DFT results

r2SCAN gives CaMgGe₂O₆ (C2/c, monoclinic) a density of 4.28 g/cm³, an energy above competing phases of -18 meV/atom and a cohesive energy of 5.32 eV/atom.
r2SCAN gives LiLaSb (F-43m) a density of 5.72 g/cm³, a cohesive energy of 3.56 eV/atom and a states at Fermi level of 0.483 per eV per atom.
r2SCAN gives Na₂(N₃)F (C2/c, monoclinic) a magnetic moment of 0.00 μB/atom.
DD-RSH-CAM with spin-orbit coupling gives CsPF₆ (R3̄, rhombohedral) a calculated band gap of 15.03 eV.
r2SCAN predicts that KCu₄Cl₅ (P2₁, monoclinic) (no spin) has a density of 3.58 g/cm³ and a cohesive energy of 3.17 eV/atom.
the RPA on formation and cohesion (on PBEsol's orbitals) predicts that Zr₂SnC MAX phase (remark: from hcp Zr and white Sn) has a formation energy by the RPA of -0.92 eV per atom.
r2SCAN gives Li2RhIn (F-43m) a volume of 15.4 Å³/atom.
r2SCAN+D4 predicts that SiH₂F₂ (P4₁2₁2, tetragonal) has a formation energy of -1.68 eV/atom.